DFT results

With r2SCAN+SOC, we obtain for the (001) face of tetragonal CaGe$_{2}$Pt$_{4}$ (P4$_{2}$/mnm, No. 136) (5.9 Å thick film) a DOS within ~0.2 eV of E$_{F}$ of 0.374 states/eV per atom.
Calculations on substitutional C on the N site (site 2 of 4) in orthorhombic Al$_{5}$Ga$_{2}$N$_{7}$ (Imm2, No. 44) (14.3% C doping) with DFT-HSE06 yield a calculated widest DOS gap near the Fermi level E$_{F}$ of 1.402 eV and a calculated HOMO-LUMO gap of 0.000 eV.
With PET-OMat-S (machine-learned potential), we obtain for URhSn (P-62m) a mean atomic volume of 21.2 Å^3/atom.
With DFT-HSE06, we obtain for the (110) surface of Fe2Co (I4/mmm) (5.9 Å film) (remark: doubtful: the cells may be in different spin or electronic states, so their differences needn't come from the stated change) an electron work function of 4.79 eV.
Calculations on the (101) face of tetragonal MoPt (P4/mmm, No. 123) (9.0 Å thick film) with DFT (LDA) yield a DOS within ~0.2 eV of E$_{F}$ of 1.015 states/eV per atom.
With DFT-PBEsol, we obtain for a film, in (100) orientation, of Cu$_{8}$Pd (approximately 12 Å thick, {110} in cubic notation, with silver replacing the outermost copper) an electron work function of 4.35 eV.
With DFT-r2SCAN, we obtain for a neutral interstitial Cu atom in tetragonal ClO$_{3}$ScSr$_{2}$ (P4/nmm, No. 129) (supercell size: 28 atoms) a maximum host-atom displacement of 0.281 angstrom.
With DFT-PBEsol, we obtain for the (010) face of monoclinic IrZnZr$_{2}$ (P2$_{1}$/m, No. 11) (4.3 Å thick film) a surface energy σ of 1.87 J/m².
With DFT-r2SCAN, we obtain for the (100) face of orthorhombic FeLaSi$_{2}$ (Cmcm, No. 63) (6.2 Å thick film) a calculated energy band gap of 0.00 eV.
Calculations on the (100) face of orthorhombic BrCs$_{2}$I$_{3}$Sn (Immm, No. 71) (8.6 Å thick film) with r2SCAN+D3(BJ) yield an EA of 3.13 eV.
With BEEF-vdW, we obtain for a neutral Au-site vacancy (site 2 of 2) in orthorhombic Au$_{3}$BiSr$_{2}$ (Fmmm, No. 69) (supercell size: 36 atoms) a DOS within ~0.4 eV of E$_{F}$ of 0.295 states/eV per atom.
With DFT-PBEsol, we obtain for a neutral Mg-site vacancy (site 3 of 4) in monoclinic Mg$_{4}$Ni$_{5}$Sn$_{6}$ (Cm, No. 8) (supercell size: 45 atoms) a DOS within ~0.4 eV of E$_{F}$ of 0.492 states/eV per atom.